Calculated properties

crystal; symmetry; theory; result
trigonal LaPd2InGa2; P-3m1, #164; r²SCAN; "dNN(Pd–Ga) 2.59 Å; dNN(Pd–In) 2.79 Å; dNN(La–Ga) 3.20 Å"
cubic Fe3Al; Pm-3n, #223; r²SCAN; "minimum Fe–Fe interatomic distance 2.31 Å; dNN(Fe–Al) 2.58 Å"